Calculated properties

formula & space group & theory & remark & result \\
\hline
sulvanite-type copper vanadium telluride & - & an optimally tuned hybrid (PBE-based, with a spin-orbit correction) & - & calculated energy difference ΔE_g between the smallest direct and fundamental band gaps using the optimally tuned (OT) hybrid 0.35 eV \\
cubic barium zirconate & - & an optimally tuned hybrid (PBE-based, with a spin-orbit correction) & - & calculated energy difference ΔE_g between the smallest direct and fundamental band gaps using the optimally tuned (OT) hybrid 0.23 eV \\
SrHCl & P4/nmm & an optimally tuned hybrid (PBE-based, with a spin-orbit correction) & - & calculated energy difference ΔE_g between the smallest direct and fundamental band gaps using the optimally tuned (OT) hybrid 0.00 eV \\
Ga₂AgPSe₂ & I4̄m2 & an optimally tuned hybrid (PBE-based, with a spin-orbit correction) & - & calculated energy difference ΔE_g between the smallest direct and fundamental band gaps using the optimally tuned (OT) hybrid 0.00 eV \\
delafossite CuAlO2 & R-3m & an optimally tuned hybrid (PBE-based, with a spin-orbit correction) & - & calculated energy difference ΔE_g between the smallest direct and fundamental band gaps using the optimally tuned (OT) hybrid 0.42 eV \\
As₂Te₂S & R3̄m & an optimally tuned hybrid (PBE-based, with a spin-orbit correction) & - & calculated energy difference ΔE_g between the smallest direct and fundamental band gaps using the optimally tuned (OT) hybrid 0.04 eV \\
monoclinic Cu₂SiS₃ & - & an optimally tuned hybrid (PBE-based, with a spin-orbit correction) & - & calculated energy difference ΔE_g between the smallest direct and fundamental band gaps using the optimally tuned (OT) hybrid 0.00 eV \\
Al2TeS2 & I41md & an optimally tuned hybrid (PBE-based, with a spin-orbit correction) & - & calculated energy difference ΔE_g between the smallest direct and fundamental band gaps using the optimally tuned (OT) hybrid 0.03 eV \\
YSb₃S₆ & P2₁/m & an optimally tuned hybrid (PBE-based, with a spin-orbit correction) & - & calculated energy difference ΔE_g between the smallest direct and fundamental band gaps using the optimally tuned (OT) hybrid 0.00 eV \\
silver metasilicate & P2₁2₁2₁ & an optimally tuned hybrid (PBE-based, with a spin-orbit correction) & - & calculated energy difference ΔE_g between the smallest direct and fundamental band gaps using the optimally tuned (OT) hybrid 0.00 eV \\
SnAlAgS₄ & I4̄ & an optimally tuned hybrid (PBE-based, with a spin-orbit correction) & - & calculated energy difference ΔE_g between the smallest direct and fundamental band gaps using the optimally tuned (OT) hybrid 0.09 eV \\
AlCdSbSe & R3m & an optimally tuned hybrid (PBE-based, with a spin-orbit correction) & - & calculated energy difference ΔE_g between the smallest direct and fundamental band gaps using the optimally tuned (OT) hybrid 0.00 eV \\
Ti₄Ag₂O₉ & C2/m & an optimally tuned hybrid (PBE-based, with a spin-orbit correction) & - & calculated energy difference ΔE_g between the smallest direct and fundamental band gaps using the optimally tuned (OT) hybrid 0.02 eV \\
BaSrO2 & R-3m & an optimally tuned hybrid (PBE-based, with a spin-orbit correction) & - & calculated energy difference ΔE_g between the smallest direct and fundamental band gaps using the optimally tuned (OT) hybrid 0.00 eV \\
AlCdCuTe₃ & Cm & an optimally tuned hybrid (PBE-based, with a spin-orbit correction) & - & calculated energy difference ΔE_g between the smallest direct and fundamental band gaps using the optimally tuned (OT) hybrid 0.00 eV \\
BeAg₂SiS₄ & I4̄ & an optimally tuned hybrid (PBE-based, with a spin-orbit correction) & - & calculated energy difference ΔE_g between the smallest direct and fundamental band gaps using the optimally tuned (OT) hybrid 0.13 eV \\
BiAgF₄ & I4₁/amd & an optimally tuned hybrid (PBE-based, with a spin-orbit correction) & - & calculated energy difference ΔE_g between the smallest direct and fundamental band gaps using the optimally tuned (OT) hybrid 0.07 eV \\
tetragonal cadmium diphosphide & - & an optimally tuned hybrid (PBE-based, with a spin-orbit correction) & - & calculated energy difference ΔE_g between the smallest direct and fundamental band gaps using the optimally tuned (OT) hybrid 0.18 eV \\
BiAl₂As & I4̄2d & an optimally tuned hybrid (PBE-based, with a spin-orbit correction) & - & calculated energy difference ΔE_g between the smallest direct and fundamental band gaps using the optimally tuned (OT) hybrid 0.00 eV \\
Pr₂CN₃Br & Cmmm & an optimally tuned hybrid (PBE-based) & 4f levels left out & calculated energy difference ΔE_g between the smallest direct and fundamental band gaps using the optimally tuned (OT) hybrid 0.75 eV; tuned short-range Hartree–Fock exchange fraction 13.8 %; spread of the WF selected for tuning 2.58 Å² \\
ZnInAlTe4 & I-4 & an optimally tuned hybrid (PBE-based, with a spin-orbit correction) & - & calculated energy difference ΔE_g between the smallest direct and fundamental band gaps using the optimally tuned (OT) hybrid 0.06 eV \\
α-quartz-type gallium arsenate & - & an optimally tuned hybrid (PBE-based, with a spin-orbit correction) & - & calculated energy difference ΔE_g between the smallest direct and fundamental band gaps using the optimally tuned (OT) hybrid 0.08 eV \\
ordered GaAs₀.₂₅P₀.₇₅ & P4̄3m & an optimally tuned hybrid (PBE-based, with a spin-orbit correction) & - & calculated energy difference ΔE_g between the smallest direct and fundamental band gaps using the optimally tuned (OT) hybrid 0.00 eV \\
InGeSe3 & P-31m & an optimally tuned hybrid (PBE-based, with a spin-orbit correction) & - & calculated energy difference ΔE_g between the smallest direct and fundamental band gaps using the optimally tuned (OT) hybrid 0.41 eV \\
ScMoO4 & C2/m & an optimally tuned hybrid (PBE-based, with a spin-orbit correction) & - & calculated energy difference ΔE_g between the smallest direct and fundamental band gaps using the optimally tuned (OT) hybrid 0.15 eV \\
GaNb(PO4)2(SO4) & Cc & an optimally tuned hybrid (PBE-based, with a spin-orbit correction) & - & calculated energy difference ΔE_g between the smallest direct and fundamental band gaps using the optimally tuned (OT) hybrid 0.00 eV \\
hafnium germanate & I4₁/amd & an optimally tuned hybrid (PBE-based, with a spin-orbit correction) & - & calculated energy difference ΔE_g between the smallest direct and fundamental band gaps using the optimally tuned (OT) hybrid 0.00 eV \\
BaGeSi₃O₉ & P6̄c2 & an optimally tuned hybrid (PBE-based, with a spin-orbit correction) & - & calculated energy difference ΔE_g between the smallest direct and fundamental band gaps using the optimally tuned (OT) hybrid 0.23 eV \\
Sc₂Ba₂O₅ & Ima2 & an optimally tuned hybrid (PBE-based, with a spin-orbit correction) & - & calculated energy difference ΔE_g between the smallest direct and fundamental band gaps using the optimally tuned (OT) hybrid 0.00 eV \\
Mo₂Zn₃O₉ & P2₁/m & an optimally tuned hybrid (PBE-based, with a spin-orbit correction) & - & calculated energy difference ΔE_g between the smallest direct and fundamental band gaps using the optimally tuned (OT) hybrid 0.08 eV \\
CaAs₂O₆ & P3̄1m & an optimally tuned hybrid (PBE-based, with a spin-orbit correction) & - & calculated energy difference ΔE_g between the smallest direct and fundamental band gaps using the optimally tuned (OT) hybrid 0.30 eV \\
Na2BaSi2O6 & P21 & an optimally tuned hybrid (PBE-based, with a spin-orbit correction) & - & calculated energy difference ΔE_g between the smallest direct and fundamental band gaps using the optimally tuned (OT) hybrid 0.00 eV \\